{"formula": "nitrogen vacancy with an added hydrogen atom near the interface of Al2O3 deposited on GaN(0001)", "case": "distance from interface 2 6.2 Å, within GaN, (000-1) N-face in contact with Al2O3", "xc": "TASK", "remark": "one site in one model; a metastable level in HSE06; the passivant doesn't stay bonded at the defect; the same calculation in HSE06 missed its lab check", "E(+2/+1) − EV, with EV of GaN [eV]": 2.00}
{"formula": "nitrogen vacancy near the interface of (0001)-oriented GaN with HfO2", "case": "GaN side of interface 2, the N-face (000-1) of GaN facing HfO2, 3.5 Å in, 4 Ga neighbours", "xc": "HISS", "remark": "one site in one model; a metastable level in HSE06; the same calculation in HSE06 missed its lab check", "E(+3/+2) − EV, with EV of GaN [eV]": 1.28, "E(+2/+1) − EV, with EV of GaN [eV]": 1.17, "E(+1/0) − EV, with EV of GaN [eV]": 3.85, "E(0/-1) − EV, with EV of GaN [eV]": 3.56}